Simulation summary

| Formula | Symmetry | System | Theory | Result |
|---|---|---|---|---|
| Sr15GeO16 | R3m | neutral Sr vacancy | r²SCAN | change of the net moment by a vacancy 0.00 μB |
| Al1 O4 Rb1 Ti1 | P2₁/m | - | r²SCAN+rVV10 | volume 12.9 Å³/atom |